We ran HSEsol on monoclinic Br$_{2}$SSi (space group C2/c, No. 15) and found that its magnetic moment is 0.00 μB/atom. We ran DFT-r2SCAN on tetragonal N$_{15}$Sc$_{14}$Th (space group I4/m, No. 87) and found that its magnetic moment is 0.00 μB/atom. We ran DFT-r2SCAN on trigonal C$_{3}$Hg$_{2}$Zr$_{4}$ (space group P$\bar{3}$m1, No. 164) and found that its magnetic moment is 0.00 μB/atom. We ran DFT-r2SCAN on trigonal CsN$_{18}$Nb$_{6}$Ti$_{9}$ (space group P$\bar{3}$1m, No. 162) and found that its magnetic moment is 0.00 μB/atom.